At the GGA-PBEsol level, Sc$_6$AlInN$_8$ (space group Pmm2) shows an electron effective mass of 0.23 m₀.
According to rSCAN, Ca8Bi3SbO2 (space group Amm2) has an electron effective mass of 0.23 m₀.